Computed values

magnesium mercury zinc sulfide (MgHgZn2S4) in Cm, No. 8
functional: PBEsol
compression modulus: 66 GPa